Simulation summary

We ran r2SCAN+rVV10 on the reaction Se-Se + H2O → Se-OH + H-Se of one molecule with one Se-Se bond in amorphous As2Se3 (at one 2.36 Å bond picked as typical, with the attacked Se bonded to 1 Se and 1 As, and the leaving Se to 1 Se and 1 As at an angle of 108° to the bond, in the product) (remark: a learned potential made the glass) and found that its r(Se_attacked···Se_leaving) is 3.60 Å, its Se(attacked)–O(molecule) distance is 1.84 Å, its distance between the O of the molecule and the transferred H is 2.52 Å and its distance between the leaving Se and the transferred H is 1.48 Å.

We ran r2SCAN+rVV10 on the reaction Se-Se + H2 → Se-H + H-Se of one molecule with one Se-Se bond in glassy GeSe2 (at one 2.31 Å bond picked for a low transition state and for a low product, with the attacked Se bonded to 1 Se and 1 Ge, and the leaving Se to 1 Se and 1 Ge at an angle of 100° to the bond, with the molecule beside it, before it reacts) (remark: a learned potential made the glass) and found that its r(Se_attacked···Se_leaving) is 2.31 Å, its distance from the molecule-derived attacking H to the attacked Se site is 4.59 Å, its H–H separation between the attacking and transferring atoms of the molecule is 0.75 Å and its distance between the leaving Se and the transferred H is 4.87 Å.